Computed values

HSE06 ΔSCF on r²SCAN geometries predicts that interstitial F next to interstitial F in 4H-SiC (space group P63mc) (4H polytype, charge 0, atom: F with 1 C at 1.57 Å and 1 Si at 1.67 Å, part of the defect) (remark: such values missed their lab check, which had only other elements) has a F 1s binding energy minus that of fluorine substituting for carbon in charge state +1 of -0.09 eV.